{"compound": "intermetallic Ca2Mg(100)", "space_group": "Pnma, No. 62", "method": "r2SCAN+rVV10", "E_surf [J m-2]": 0.7}
{"compound": "intermetallic ZrPtGa(10-11)", "space_group": "P-62c, No. 190", "method": "r2SCAN", "E_surf [J m-2]": 1.9}
{"compound": "HfZr2", "space_group": "P6/mmm", "system": "(11-22) surface", "method": "r2SCAN", "E_surf [J m-2]": 1.9}
{"compound": "CsBe4(BO3)3(110)", "space_group": "Pnma, No. 62", "method": "r2SCAN", "E_surf [J m-2]": 1.0}
{"compound": "La2Ni3IrGe4", "space_group": "P4mm", "system": "(201) surface, no spin", "method": "r2SCAN", "E_surf [J m-2]": 1.4}
{"compound": "intermetallic Pd2PtCu(010)", "space_group": "Cmmm, No. 65", "method": "r2SCAN", "E_surf [J m-2]": 1.9}
{"compound": "intermetallic Pd13Al2(51-2)", "space_group": "C2/m, No. 12", "method": "r2SCAN", "E_surf [J m-2]": 1.5}
{"compound": "BaZr(AsO4)2(11-2)", "space_group": "C2/m, No. 12", "method": "r2SCAN", "E_surf [J m-2]": 0.6}